Calculated properties

At the r²SCAN+rVV10 with HSE06 band edges level, the RbO(001)/AgAlO2(10-10) heterojunction shows a valence band offset (RbO relative to AgAlO2) of 1.86 eV and a conduction band offset (RbO relative to AgAlO2) of 2.49 eV.
According to r²SCAN+rVV10 with HSE06 band edges, the cubic SrZrO3(100)/Ba2SnO4(001) heterojunction has a valence band offset (SrZrO3 relative to Ba2SnO4) of 0.250 eV and a conduction band offset (SrZrO3 relative to Ba2SnO4) of 0.677 eV.